First-principles data

[LDA] orthorhombic SrSnO3 in Pnma, +1.8% shear strain between [001] and [010]: electron effective mass = 0.39 m_e
[MACE-MPA-0+D3(BJ) (machine-learned potential)] YBiCu2Te4 in P2/m: volume = 27.2 Å³/atom
[PBEsol+DMFT] Mn4N in Pm-3m, -0.8% uniaxial strain along [111]: calculated band gap = 0.00 eV
[AK13] CuBa2Si2O7 in P-421m, No. 113: magnetic moment = 0.08 μB/atom